First-principles data

| compound | symmetry | functional | result |
|---|---|---|---|
| Fe₂NiIr | Pmmm | r2SCAN | calculated band gap 0.00 eV |
| Cs₂SnBr₂Cl₂ | I4/mmm | r2SCAN+rVV10 | formation energy -1.73 eV per atom |
| SmRuGe | P4/nmm | r2SCAN | reflectance (450 nm) 45 %; reflectance (550 nm) 46 %; reflectance (633 nm) 42 %; reflectance (650 nm) 42 % |
| Y₃CoSn₃ | C2/m | r2SCAN | field gradient Vzz (Co) -1.63 ×10²¹ V/m²; field gradient's asymmetry (Co) 0.96; quadrupole coupling size (Co) 16.6 MHz; highest NQR line (Co) 3.21 MHz |